Calculations on Nb3SeI3Br3Cl (No. 156) with r2SCAN+rVV10 yield a VB1–VB2 splitting of 0.00 eV. With DFT-r2SCAN, we obtain for Ba2HfTiN4 (No. 99) a VB1–VB2 splitting of 0.00 eV. Calculations on RaTaF7 (No. 11) with DFT-r2SCAN yield a VB1–VB2 splitting of 0.00 eV. With r2SCAN+rVV10, we obtain for K2Sc2HfSe6 (No. 12) a VB1–VB2 splitting of 0.00 eV. With DFT-r2SCAN, we obtain for Ag4HgGe2S7 (Cc) a VB1–VB2 splitting of 0.07 eV. Calculations on MgCd2S3 (No. 36) with DFT-r2SCAN yield a VB1–VB2 splitting of 0.00 eV. Calculations on Ba2SeICl (No. 156) with r2SCAN+rVV10 yield a VB1–VB2 splitting of 0.01 eV. With r2SCAN+rVV10, we obtain for Ra2Sr2Sb2O (No. 139) a VB1–VB2 splitting of 0.00 eV. With r2SCAN+rVV10, we obtain for Bi3InS6 (No. 160) a VB1–VB2 splitting of 0.20 eV. Calculations on K4SnSb2F14 (No. 2) with DFT-r2SCAN yield a VB1–VB2 splitting of 0.28 eV. Calculations on KCaAlF6 (Imma) with DFT-r2SCAN yield a VB1–VB2 splitting of 0.00 eV. Calculations on LiSc(BH4)4 (Ccc2) with DFT-r2SCAN yield a VB1–VB2 splitting of 0.03 eV. With r2SCAN+rVV10, we obtain for BaAu2SnS4 (No. 23) a VB1–VB2 splitting of 1.30 eV. With r2SCAN+rVV10, we obtain for Rb4CuAgAs2 (C2/m) a VB1–VB2 splitting of 0.29 eV. With r2SCAN+rVV10, we obtain for Sr3As2 (No. 164) a VB1–VB2 splitting of 0.92 eV. With DFT-r2SCAN, we obtain for M-Nb2O5 a VB1–VB2 splitting of 0.02 eV. Calculations on Rb2HgO2 (I4/mmm) with DFT-r2SCAN yield a VB1–VB2 splitting of 0.00 eV. Calculations on Tl2NbOF5 (I4mm) with r2SCAN+rVV10 yield a VB1–VB2 splitting of 0.23 eV. With r2SCAN+rVV10, we obtain for MgHfCl6 (No. 163) a VB1–VB2 splitting of 0.04 eV. With DFT-r2SCAN, we obtain for Mg2TeS4 (No. 43) a VB1–VB2 splitting of 0.68 eV. With DFT-r2SCAN, we obtain for La2SF4 (No. 166) a VB1–VB2 splitting of 0.00 eV. Calculations on KYHP3O10 (P-1) with DFT-r2SCAN yield a VB1–VB2 splitting of 0.11 eV. Calculations on C3H6KO7P (P212121) with r2SCAN+rVV10 yield a VB1–VB2 splitting of 0.00 eV. With DFT-r2SCAN, we obtain for K2InCl5·H2O (No. 62) a VB1–VB2 splitting of 0.00 eV. Calculations on Li3Sr2C6O6N6F (P63/m) with DFT-r2SCAN yield a VB1–VB2 splitting of 0.00 eV. Calculations on Cu2In2TeS3 (No. 5) with DFT-r2SCAN yield a VB1–VB2 splitting of 0.00 eV. Calculations on cubic CsGeBr3 with r2SCAN+rVV10 yield a VB1–VB2 splitting of 2.25 eV. With DFT-r2SCAN, we obtain for Mg2ZnMoO6 (No. 146) a VB1–VB2 splitting of 0.00 eV. With r2SCAN+rVV10, we obtain for OsO4 (No. 121) a VB1–VB2 splitting of 0.00 eV. Calculations on LiBaHf2F11 (No. 87) with DFT-r2SCAN yield a VB1–VB2 splitting of 0.00 eV. With DFT-r2SCAN, we obtain for K2Tl2SnO6 (No. 12) a VB1–VB2 splitting of 0.05 eV. Calculations on Sr3La4O9 (No. 146) with DFT-r2SCAN yield a VB1–VB2 splitting of 0.12 eV.